First-principles data

formula  space group  functional  bulk modulus K [GPa]
Cr3Nb9S16  P21  DFT (r2SCAN)  97
Cs2 Hf5 N8 Zn1  P2/m, No. 10  DFT (r2SCAN)  151
Mo1 O3  R$\bar{3}$, No. 148  r2SCAN+U  35
Bi1 Cu1 O2 Pb1 Se1  P4/nmm, No. 129  r2SCAN+rVV10  52